Computed values

wurtzite AlN (space group P63mc), C on N's site next to Zr on Al's site, charge -1, spin 1/2, about Cs symmetry, nucleus: C with 3 Al at 1.89 to 1.91 Å and 1 Zr at 2.14 Å, part of the defect, 2.14 Å from the atom with the most spin
functional: PBEsol on HSE06 geometries
net unpaired spin inside the atomic Voronoi polyhedron: 0.025 electrons

Cr/Au(100) (single adatom)
functional: RPBE
remark: the same calculation in r2SCAN+rVV10 missed its lab check on metal adatoms
ΔE_ads from the free atom (negative = exothermic): -2.429 eV